FePTa (space group Pnma)
functional: optB86b-vdW
density of states within about 0.4 eV of the Fermi energy: 0.429 states/eV per atom

Mo3RuN4 (space group P-6m2), Mn substituting for Mo (site 4 of 4), 5.56% Mn
functional: DFT (r2SCAN)
density of states within about 0.4 eV of the Fermi energy: 0.460 states/eV per atom
spin polarisation near the Fermi level: 3.53 %
largest atomic spin magnetic moment: 3.547 μB

BiMg$_3$Rh$_3$ (space group R$\bar{3}$m)
functional: HISS
density of states within about 0.4 eV of the Fermi energy: 0.340 states/eV per atom

GePd$_9$Zr$_2$ (space group P4/mmm), titanium at the zirconium position (Ti$_{\mathrm{Zr}}$), 1/4 substitution
functional: DFT (r2SCAN)
density of states within about 0.4 eV of the Fermi energy: 0.251 states/eV per atom